{"compound": "ordered Al₀.₇₅In₀.₂₅P", "space_group": "P4̄3m, #215", "method": "HSE06", "remark": "doubtful: it includes the strain energy of another functional's geometry", "enthalpy of mixing ΔH_mix from the F4̄3m end members InP and AlP [meV per atom]": 10.33}
{"compound": "AlInP2", "space_group": "P-4m2", "method": "MACE-MPA-0 (machine-learned potential)", "enthalpy of mixing ΔH_mix from the F4̄3m end members InP and AlP [meV per atom]": 9.682}